compound, space group, case, functional, remark, energy of formation [eV]
In₂Ga₃P₃S₃, "Pm, No. 6", "neutral Ga vacancy defect (next to 4 P), 33-atom cell, from the pure elements", r2SCAN, doubtful, 4.93
Cs₂GeBr₆, "Fm3̄m, No. 225", "neutral Br on the Ge site, 36-atom cell, from the pure elements", BEEF-vdW, doubtful: it includes the strain energy of another functional's geometry, 3.91
WMo₂Al, "Fm3̄m, No. 225", "neutral Al vacancy defect, 32-atom cell, from the pure elements", LDA, doubtful: it includes the strain energy of another functional's geometry, 3.52
Y₅Ir₂Pb, "Fmmm, No. 69", "neutral Y vacancy defect (site 2 of 3), 32-atom cell, from the pure elements", PET-OMAD-S (machine-learned potential), -, 2.44
SnZnSeTe, "Cm, No. 8", "neutral Zn vacancy defect, 36-atom cell, from the pure elements", r2SCAN+SOC, doubtful: it includes the strain energy of another functional's geometry, 1.24
Hf₂CoCu₃Al₂, "P3m1, No. 156", "neutral Co vacancy defect, 32-atom cell, from the pure elements", HSE06, doubtful: it includes the strain energy of another functional's geometry, 1.24
Mn₂CrGeS₆, "R3, No. 146", "neutral Cu interstitial, 30-atom cell, from the pure elements", MACE-MPA-0 (machine-learned potential), -, 0.30
RuRhAlSi, F-43m, "neutral Ru-on-Al antisite, 32-atom cell, from the pure elements", mBEEF, doubtful: it includes the strain energy of another functional's geometry, 3.67
SnPtS₃Se, "C2/m, No. 12", "neutral S on the Se site, 48-atom cell, from the pure elements", PBEsol, -, -0.06
CaSc₂In₉, "P4/mmm, No. 123", "neutral H interstitial, 24-atom cell, from the pure elements", r2SCAN, -, 0.50
FrAsTeO₆, "P312, No. 149", "neutral Li interstitial, 27-atom cell, from the pure elements", PBEsol, doubtful: the cell isn't fully relaxed, 0.57
Nb₆Mn₃O₁₁, "P3̄m1, No. 164", "neutral O vacancy defect (next to 4 Nb), 40-atom cell, from the pure elements", r2SCAN+rVV10, not the ground state; doubtful: it includes the strain energy of another functional's geometry, 6.81